DFT results

| Crystal | Space group | Case | Functional | Size of cubic forces relative to harmonic forces in per cent for classical thermal motion | Percentage share of four-phonon interactions in the scattering of heat-conducting phonons | Coherence contribution to lattice thermal conductivity in percent |
|---|---|---|---|---|---|---|
| NbOCl$_{3}$ | P$\bar{4}$2$_{1}$m | at T = 300 K | r²SCAN+rVV10 | 17 | 24 | 8 |